Calculated properties

amorphous Si3N4 with 4.3 NH2 and 4.3 NH per 100 Å² of surface, dicarbonyl(methylcyclopentadienyl)(nitrosyl)molybdenum adsorbed on a full inhibitor layer of acetic acid (bound by AcOH + NH2* → C2H3O2* + NH3; 4.3 per nm²), 1.16 nm² cell; HSE06-D3(BJ)//r2SCAN+rVV10 (remark: not checked against measurements; one patch of a glass that a learned potential made; the slab has a lower form); adsorption energy of the intact molecule, negative when bound: -0.88 eV
B-Ta2O5 (C2/c), Cl on O's site, on the 4e site with 2 Ta neighbours at a mean 1.91 Å, with the pure elements as reservoirs; r2SCAN with HSE06 band edges (remark: not converged with the cell's size; not checked against measurements); formation energy (EF = Eg/2): 1.99 eV; lowest-formation-energy charge state at midgap: 1 e
α-quartz silica, fluorine interstitial (F_i), charge 0, spin 1/2, about C1 symmetry, nucleus: O with 2 Si at 1.60 to 1.62 Å, 2.57 Å from the atom with the most spin; DD-PBE0 on HSE06 geometries; isotropic ¹⁷O HFCC: -12.1 MHz; ¹⁷O axial hyperfine parameter b with A∥ = a + 2b: -4.93 MHz; oxygen-17 quadrupole coupling constant (QCC): -5.51 MHz; Voronoi atomic spin population ρ: 0.024 electrons
amorphous HfO2 with 6.7 OH per nm², reaction Ru(tmm)(CO)3 → Ru(tmm)(CO)2* + CO (Ru(tmm)(CO)3 = tricarbonyl(trimethylenemethane)ruthenium) at a full inhibitor layer of trimethoxy(propyl)silane (bound by Si(nPr)(OMe)3 + H* → SiC5H13O2* + CH4O; 2.5 per nm²), 1.19 nm² cell, gas at 10 Pa; transition-state theory on rev-vdW-DF2//r2SCAN+rVV10 (remark: not checked against measurements; from a constrained structure, not a true saddle; one patch of a glass that a learned potential made; the final products' energy is unknown; with estimated vibrations); log10 of the site-normalised net rate (s⁻¹) at 150 °C, parallel reactions not considered: -58.1; log10 of the site-normalised net rate (s⁻¹) at 250 °C, parallel reactions not considered: -47.1; log10 of the site-normalised net rate (s⁻¹) at 350 °C, parallel reactions not considered: -39.6
gaseous MoF5I; PBE0-D3(BJ); min. d(Mo-F) (central atom–ligand): 1.825 Å; maximum centre–ligand Mo–F bond distance: 1.836 Å; Mo-I bond length (central atom to ligand): 2.618 Å; IAO partial charge of the central Mo atom: 2.08 e; Bader partial charge on the Mo centre: 3.01 e
amorphous In-Ga-O with In:Ga = 1:5, Ga atom (bonded to 5 O; 3.03 Å from the defect) at interstitial H (charge -1; as H on metal; nearest metals Ga at 1.6 Å, In at 2.5 Å, Ga at 3.0 Å, Ga at 3.2 Å and Ga at 3.5 Å); LAK on r2SCAN geometries (remark: such values missed their lab check; a learned potential made the glass; usually not the lowest form at this charge); nuclear quadrupole coupling constant C_Q of ⁷¹Ga: 22.3 MHz
a single W adatom on one layer of pseudomorphic Ag on Ru(0001); DFT-PBEsol (remark: not checked against measurements; the adatom is metastable, as it's lower once it enters or rearranges the surface; the added element's arrangement is assumed); Ea for hopping along the fast-diffusion direction: 0.030 eV
Sr-substituted m-phase ZrO2 (P21/c) with a Sr cation fraction of 3.12% and a compensating O-vacancy fraction of 1.56%, clamped to the polar phase's (001) plane at -3% biaxial strain, in its own lowest orientation, one quasi-random Zr31SrO63 cell; r2SCAN+rVV10; effective coordination number of Sr: 5.5; average bond length lav of Sr: 2.387 Å; effective coordination number of Zr: 6.5; average bond length lav of Zr: 2.112 Å; effective coordination number of O: 3.3; average bond length lav of O: 2.113 Å
low-density a-InGaZnO4 model with ρ = 5.53 g·cm⁻³, O atom (neighbours In at 2.03 Å (which has 5 O), In at 2.09 Å (6 O), In at 2.16 Å (4 O); 3.35 Å from the defect) at an O vacancy (charge 0; the missing O was bonded to 3 In and 1 Ga; nearest metals In at 1.7 Å, Ga at 1.8 Å, In at 2.4 Å, In at 2.6 Å and Zn at 3.3 Å), 1 eV broadening, energy scale calibrated to ZnO's measured peak; r2SCAN with half a core hole (remark: such values missed their lab check; a learned potential made the glass); leading-edge position of the O K-edge XAS at σ_abs = 0.25 Mb: 531.16 eV; E_centroid (O K-edge XAS, 528–548 eV): 538.43 eV; position of the 1st of 2 absorption peaks at the O K edge: 533.2 eV; hν at the 2nd of 2 O K-edge absorption maxima: 540.1 eV
unsupported 6-cation-layer (010) slab cleaved from ferroelectric o-ZrO2 (Pca21), polar axis c, with 2 H2O taken up on each face per 27 Å² cell; LDA on r2SCAN+rVV10 geometries (remark: the same calculation in r2SCAN+rVV10 missed its lab check); γ_surf (mean of both faces, relative to the crystal and free H2O at 0 K): -0.45 J/m²; average adsorption energy E_ads per H2O molecule, referenced to the clean slab (negative if favourable): -1.994 eV
one Ga atom on free-standing monolayer 1T-HfSe2 with one Se vacancy in the upper face, where it lands from above; r2SCAN+rVV10 (remark: the spin state depends on the k-mesh); Hirshfeld atomic spin moment, Ga: 0.47 μB; total spin magnetic moment: 3 μB
a 6-atom Ru cluster on Ag(111), lowest form found, unreacted with the surface; r2SCAN+rVV10 (remark: this method missed its lab check; the program warned about an electronic state); E_detach (one atom to an isolated adatom): 2.52 eV
NbOI2-structured monolayer NbOCl2, at -4% biaxial strain, relaxed from a polar start; DFT (LDA) (remark: not checked against measurements; it has no polar well); valence band edge referenced to the upper vacuum level: -6.049 eV; CBM energy referenced to the top-surface vacuum level: -5.531 eV
gas-phase DEA reaction GaH(NH3) + e⁻ → Ga(NH3) + H⁻; B2GP-PLYP-D3(BJ)//ωB97X-D3(BJ) (remark: not checked against measurements); thermochemical threshold at 0 K: 2.24 eV
bare (111) face of copper, bis(ethylcyclopentadienyl)ruthenium adsorbed on a full inhibitor layer of ethanol (bound by EtOH → C2H5O* + ½ H2; 4.7 per nm²), less one molecule per cell,, 1.48 nm² cell; rev-vdW-DF2//r2SCAN+rVV10 (remark: not checked against measurements); adsorption energy of the intact molecule, negative when bound: -0.64 eV
Ta at the coincidence interface of Cu(111) with Ti-terminated TiN(111), one solute atom per 0.66 nm², matched at 4:3 surface cells, rotated by 30°, TiN strained by -2.4% and -2.4%; RPBE (remark: the same calculation in r2SCAN missed its lab check; an idealized interface, with no sites tried inside the TiN; the conductor would break within itself first); ΔW_sep per solute atom (Rice-Wang), solute on the TiN fracture surface, negative for embrittlement: 1.51 eV
Ge vacancy close to the interface of a Si0.5Ge0.5 epilayer pseudomorphically strained to Si(001), 2.1 Å into the Si0.5Ge0.5 from interface 1, at a site bonded to 2 Ge + 2 Si; HISS (remark: one site in one model; the same calculation in HSE06 missed its lab check); ε(0/-1) − E_VBM, Si0.5Ge0.5: 0.46 eV; ε(-1/-2) − E_VBM, Si0.5Ge0.5: 0.72 eV
gas-phase ion-pair formation e⁻ + SiMe2(tBu) → SiMe2⁻ + tBu⁺ + e⁻; B2GP-PLYP-D3(BJ)//ωB97X-D3(BJ) (remark: not checked against measurements); thermochemical threshold at 0 K: 8.61 eV
bare Mo(110), TaCl5 adsorbed on a full inhibitor layer of (dimethylamino)trimethylsilane (bound by SiMe3(NMe2) → SiC5H14N* + ½ H2; 2.0 per nm²), less one molecule per cell,, 1.54 nm² cell, gas at 10 Pa; transition-state theory on r2SCAN+rVV10 (remark: not checked against measurements; with estimated vibrations); base-10 logarithm of the equilibrium fractional coverage of the intact adsorbate at 400 °C, without reactions: 0.0
amorphous MoO3 surface bearing 4.1 OH groups per square nanometer, a model of the native oxide on Mo metal, reaction O-[C3H9Si]* + HfCl4 → O-HfCl3* + [C3H9Si]Cl at a full inhibitor layer of (dimethylamino)trimethylsilane (bound by SiMe3(NMe2) + H* → SiC3H9* + C2H7N; 2.7 per nm²), less one molecule per cell,, 1.46 nm² cell, gas at 10 Pa; transition-state theory on optB88-vdW//r2SCAN+rVV10 (remark: not checked against measurements; one patch of a glass that a learned potential made; with estimated vibrations); decadic logarithm of the rate coefficient in s⁻¹ for reaction out of the adsorbed state at 250 °C: -4.0
gas-phase formation of NbClI4 and SiH2ClI from NbI5 and SiH2Cl2 via ligand exchange; transition-state theory with Eckart tunneling on PW6B95-D3(BJ)//ωB97X-D3(BJ) (remark: not checked against measurements); log10 rate constant (cm3 molecule-1 s-1, 100 °C, high-P limit): -24.1; log10 rate constant (cm3 molecule-1 s-1, 200 °C, high-P limit): -22.3; log10 rate constant (cm3 molecule-1 s-1, 300 °C, high-P limit): -21.0; log10 rate constant (cm3 molecule-1 s-1, 400 °C, high-P limit): -20.2
a-In2O3, O atom (bonded to 3 In at 2.07 to 2.17 Å), defect-free, quenched sample 1; DFT-r2SCAN (remark: such values missed their lab check; a learned potential made the glass); nuclear quadrupole coupling constant C_Q of ¹⁷O: 5.93 MHz; quadrupolar asymmetry: 0.82
sapphire (alumina), boron interstitial (B_i); DFT-HSE06 (remark: this charge state isn't settled); closest boron–oxygen distance, charge state +3: 1.38 Å; closest boron–oxygen distance, charge state +1: 1.54 Å; closest boron–oxygen distance, charge state -3: 1.51 Å
orthorhombic iridium monosilicide (No. 62), free-standing 1.11 nm thick (100) film, 12 atomic layers, both faces Si-terminated and cut 1.00 Å above the next Ir layer; DFT-r2SCAN; relaxed d_1,2 (top layer = 1): 0.845 Å; relaxed d_2,3 (top layer = 1): 0.968 Å; relaxed d_3,4 (top layer = 1): 0.772 Å